Formula, Space group, Functional, Computed Eg (direct) [eV]
Al2Zn3Te6, R3, r2SCAN+rVV10, 2.17